{"formula": "Kr", "sg": "#225", "case": "at 4 GPa", "experimental value": "Kr (solid, Fm-3m) at ambient pressure: electron mass = 0.5 m_e (from Wannier series of methyl iodide impurity, impurity absorption spectra)", "xc": "LDA+SOC", "conduction-band effective mass [m_e]": 0.36}
{"formula": "Hf3SnS5Se3", "sg": "#156", "xc": "TM", "conduction-band effective mass [m_e]": 0.54}
{"formula": "C10H5ClO3", "sg": "#2", "case": "at 6 GPa", "xc": "HSE06+D3(BJ)", "conduction-band effective mass [m_e]": 2.29}
{"formula": "Sr2GaSe4", "sg": "#14", "xc": "r2SCAN meta-GGA", "conduction-band effective mass [m_e]": 0.55}
{"formula": "SbOBr", "sg": "#129", "case": "+3% biaxial strain in the (001) plane", "xc": "LDA (VWN)", "conduction-band effective mass [m_e]": 0.33}
{"formula": "WS2", "sg": "#187", "case": "at 4.5 GPa", "xc": "r2SCAN+rVV10", "conduction-band effective mass [m_e]": 0.54}
{"formula": "CuC2N3", "sg": "#63", "case": "-1% uniaxial strain along [001]", "xc": "HSE06+D3", "conduction-band effective mass [m_e]": 0.46}
{"formula": "Hf2RuNiBi2", "sg": "I-42d", "xc": "mBJ", "conduction-band effective mass [m_e]": 0.58}
{"formula": "CsBe4As3", "sg": "#123", "case": "+3% uniaxial strain along [001], other dimensions held", "xc": "PBEsol+D3", "conduction-band effective mass [m_e]": 0.36}
{"formula": "1T-PtS2", "case": "+6.75% shear strain between [11-20] and [0001]", "xc": "r2SCAN meta-GGA", "conduction-band effective mass [m_e]": 0.30}
{"formula": "AlAsSiS", "sg": "#156", "case": "+1% biaxial strain in the (0001) plane, other dimensions held", "xc": "HSE06+D3", "conduction-band effective mass [m_e]": 0.58}
{"formula": "IBr3", "sg": "#2", "case": "at 1 GPa", "xc": "rev-vdW-DF2", "remark": "doubtful", "conduction-band effective mass [m_e]": 0.28}
{"formula": "CS14", "sg": "#166", "xc": "r2SCAN+D3(BJ)", "conduction-band effective mass [m_e]": 0.58}
{"formula": "C6H5NO3", "sg": "#11", "xc": "DFT-LDA", "conduction-band effective mass [m_e]": 2.65}
{"formula": "BaLaPSe", "sg": "#160", "case": "on the lattice of SrLaPSe", "xc": "mTASK", "conduction-band effective mass [m_e]": 0.39}
{"formula": "Na2LaSbSe4", "sg": "#10", "xc": "r2SCAN meta-GGA", "remark": "doubtful", "conduction-band effective mass [m_e]": 0.32}